DFT results

[optB88-vdW//r2SCAN+rVV10] amorphous SiO2 with 4.1 Si-CH3 per nm², reaction C-H* + RuO4 → C-(RuO4·H)*, 1.45 nm² cell (remark: r2SCAN+rVV10 missed its lab check on barriers; may include the release of crowding strain; one patch of a glass that a learned potential made; the slab may have a lower form): saddle-point energy relative to the isolated reactants = 0.75 eV
[rev-vdW-DF2 on r2SCAN+rVV10 geometries] Si₂₂C₂₂O₃₃H₆₆ model of organosilicate glass (SiCOH) with a methyl-to-silicon ratio of 1, reaction Si-O + H2 → Si-H + H-O of one molecule with one Si-O bond, for one 1.63 Å Si–O bond selected for low transition-state energy, attacked Si coordinated by 3 O and 1 C, leaving O by 2 Si, Si–O–Si angle 132° (remark: barely checked against measurements; the glass is a bond-switching model; probably about 0.2 eV too low, to judge by coupled cluster on molecules): barrier height ΔE‡ relative to the infinitely separated molecule and glass = 2.35 eV, barrier to reaction from the molecule's energetically most favourable state beside the bond = 2.47 eV
[rev-vdW-DF2 on r2SCAN+rVV10 geometries] BPSG (Si₂₈B₆P₄O₇₅ model, Si:B:P = 14:3:2), reaction B-O + HCl → B-Cl + H-O of one molecule with one B-O bond, single site chosen for a low-energy product: bond length 1.35 Å, B under attack bound to 3 O, departing O bound to 1 B and 1 Si with a bond angle of 134° (remark: barely checked against measurements; the glass is a bond-switching model; probably about 0.2 eV too low, to judge by coupled cluster on molecules; the attacked bond doesn't fully break): barrier height ΔE‡ relative to the infinitely separated molecule and glass = 0.89 eV, barrier to reaction from the molecule's energetically most favourable state beside the bond = 0.80 eV
[rev-vdW-DF2//r2SCAN+rVV10] amorphous Si₃N₄ surface with 4.3 NH₂ nm⁻² and 4.3 NH nm⁻², reaction [C2HN3]H* + RuO4 → [C2HN3]ORuO2(OH)* at a full inhibitor layer of 1,2,4-triazole (bound by triazole + NH2* → C2H2N3* + NH3; 3.4 per nm²), less one molecule per cell,, A = 1.16 nm² per cell (remark: not checked against measurements; its edge-sharing tetrahedra may be unusually reactive; one patch of a glass that a learned potential made; the slab has a lower form): saddle-point energy relative to the isolated reactants = 0.61 eV, activation barrier from the adsorbed state = 1.13 eV, reaction energy with the products still adsorbed, referenced to the separated reactants = -1.19 eV
[r2SCAN on r2SCAN+rVV10 geometries] GeSe₂ (amorphous), reaction Se-Se + HF → Se-F + H-Se of one molecule with one Se-Se bond, at one 2.36 Å bond picked as typical, with the attacked Se bonded to 1 Se and 1 Ge, and the leaving Se to 1 Ge and 1 Se at an angle of 98° to the bond (remark: barely checked against measurements; a learned potential made the glass; probably about 0.2 eV too low, to judge by coupled cluster on molecules; the attacked bond doesn't fully break; a higher saddle may lie on the way): barrier height ΔE‡ relative to the infinitely separated molecule and glass = 2.05 eV, barrier to reaction from the molecule's energetically most favourable state beside the bond = 2.31 eV
[r2SCAN+rVV10] porous low-k organosilicate glass (SiCOH) with two methyl groups per three Si atoms (simulated as Si₂₇C₁₈O₄₅H₅₄), reaction Si-O + HCl → Si-Cl + H-O of one molecule with one Si-O bond, for one representative 1.61 Å Si–O bond, attacked Si coordinated by 4 O, leaving O by 2 Si, Si–O–Si angle 149° (remark: barely checked against measurements; the glass is a bond-switching model; probably about 0.2 eV too low, to judge by coupled cluster on molecules): barrier height ΔE‡ relative to the infinitely separated molecule and glass = 1.33 eV, barrier to reaction from the molecule's energetically most favourable state beside the bond = 1.73 eV
[optB88-vdW//r2SCAN+rVV10] amorphous RuO₂ film on Ru(0001) bearing 3.8 OH/nm² (model of the native oxide on Ru), reaction MoCl5 → MoCl4* + Cl* at a full inhibitor layer of (dimethylamino)trimethylsilane (bound by SiMe3(NMe2) + H* → SiC3H9* + C2H7N; 2.5 per nm²), less one molecule per cell,, A = 1.57 nm² per cell (remark: not checked against measurements; its electronic state is in doubt; one patch of a glass that a learned potential made): saddle-point energy relative to the isolated reactants = -1.53 eV, activation barrier from the adsorbed state = 0.23 eV, ΔE_TS, inhibited minus uninhibited surface, each at its best site = 0.46 eV, reaction energy with the products still adsorbed, referenced to the separated reactants = -1.51 eV
[r2SCAN+rVV10] pristine W(110), reaction Hf(OtBu)4 → Hf(OtBu)3* + OtBu* (Hf(OtBu)4 = tetrakis(tert-butoxo)hafnium) at a full inhibitor layer of 3-hexyne (bound by hexyne → C6H9* + ½ H2; 3.4 per nm²), A = 1.48 nm² per cell (remark: not checked against measurements; a surface atom is drawn up, over an unknown barrier; from a constrained structure, not a true saddle): saddle-point energy relative to the isolated reactants = 4.77 eV, activation barrier from the adsorbed state = 5.62 eV, ΔE_TS, inhibited minus uninhibited surface, each at its best site = 7.67 eV